- aqueous conversion of [Mn(HO2)2(H2O)4] (octahedral, sextet, ligand bound by 2 O, protonated at O ×2) to [Mn(HO2)(H2O2)(OH)(H2O)2] (trigonal bipyramidal, sextet, ligand bound by 1 O and 1 OH, protonated at O ×2 and coordinated O), balanced by liquid water; ligand, in any protonation state: peroxide: PBE0-D3(BJ)/SMD//B3LYP-D4 with no outer waters (remark: not checked against measurements) ΔG° at 25 °C -2.4 kJ/mol
- the aqueous conversion of [Cu(CH4N2S)(H2O)5]²⁺ (octahedral, doublet, ligand bound by 1 S) to [Cu(CH4N2S)(H2O)4]²⁺ (square pyramidal, doublet, ligand bound by 1 S), balanced by liquid water; ligand, in any protonation state: thiourea: LC-ωPBE-D3(BJ)/SMD//B3LYP-D4 with no outer waters (remark: not checked against measurements; a structure keeps a stray imaginary mode) ΔG° at 25 °C -8.4 kJ/mol
- aqueous conversion of [SnF3(OH)(H2O)2] (octahedral, singlet) to [SnF3(OH)(H2O)3] (pentagonal bipyramidal, singlet), reaction balanced with liquid water: PBE0-D3(BJ)/SMD//B3LYP-D4 with no outer waters (remark: not checked against measurements) ΔG° at 25 °C 34.3 kJ/mol
- aqueous conversion of [Sb(C2H3O2)(OH)2(H2O)] (seesaw, singlet, ligand bound by 1 carboxyl O) to [Sb(C2H3O2)(OH)2] (trigonal pyramidal, singlet, ligand bound by 1 carboxyl O), balanced by liquid water; ligand, in any protonation state: acetate: r²SCAN-D4/SMD//B3LYP-D4 with no outer waters (remark: not checked against measurements) ΔG° at 25 °C -6.0 kJ/mol
- aqueous conversion of [HfCl2(OH)3(H2O)]⁻ (octahedral, singlet) to [HfCl2(OH)3(H2O)2]⁻ (pentagonal bipyramidal, singlet), reaction balanced with liquid water: PBE0-D3(BJ)/SMD//B3LYP-D4 with no outer waters (remark: not checked against measurements) ΔG° at 25 °C 37.5 kJ/mol
- conversion of singlet octahedral [GaF3(H2O)3] to singlet trigonal bipyramidal [GaF3(H2O)2] in aqueous solution, reaction balanced with liquid water: PBE0-D3(BJ)/SMD//B3LYP-D4 with no outer waters (remark: not checked against measurements) ΔG° at 25 °C 2.8 kJ/mol
- aqueous conversion of [W(OH)2(H2O)4]²⁺ (octahedral, triplet) to [WO(H2O)5]²⁺ (octahedral, singlet), reaction balanced with liquid water: LC-ωPBE-D3(BJ)/SMD//B3LYP-D4 with no outer waters (remark: not checked against measurements) ΔG° at 25 °C 10.1 kJ/mol
- aqueous conversion of [Fe(NH3)3(H2O)3]³⁺ (octahedral, sextet) to [Fe(NH3)3(H2O)4]³⁺ (capped octahedral, sextet), reaction balanced with liquid water: PBE0-D3(BJ)/SMD//B3LYP-D4 with no outer waters (remark: not checked against measurements) ΔG° at 25 °C 47.1 kJ/mol
- coordination change from octahedral [InF4(H2O)2]⁻ to trigonal bipyramidal [InF4(H2O)]⁻ in aqueous medium (spin multiplicity 1 for both), reaction balanced with liquid water: ωB97M-V/SMD//B3LYP-D4 with no outer waters (remark: not checked against measurements) ΔG° at 25 °C 10.4 kJ/mol
- the aqueous conversion of [Si(C2H4NO2)2(OH)4]²⁻ (octahedral, singlet, ligand bound by 2 amine N) to [SiO(C2H4NO2)2(OH)2]²⁻ (trigonal bipyramidal, singlet, ligand bound by 2 amine N), balanced by liquid water; ligand, in any protonation state: glycinate: PBE0-D3(BJ)/SMD//B3LYP-D4 with no outer waters (remark: not checked against measurements) ΔG° at 25 °C -0.7 kJ/mol
- aqueous conversion of [MnCl3(H2O)2]⁻ (trigonal bipyramidal, sextet) to [MnCl3(H2O)]⁻ (tetrahedral, sextet), reaction balanced with liquid water: PBE0-D3(BJ)/SMD//B3LYP-D4 with no outer waters (remark: not checked against measurements) ΔG° at 25 °C -7.3 kJ/mol
- the aqueous conversion of [InCl2(OH)(H2O)3] (octahedral, singlet) to [InCl2(OH)(H2O)] (tetrahedral, singlet), balanced by liquid water: ωB97M-V/SMD//B3LYP-D4 with no outer waters (remark: not checked against measurements) ΔG° at 25 °C 6.5 kJ/mol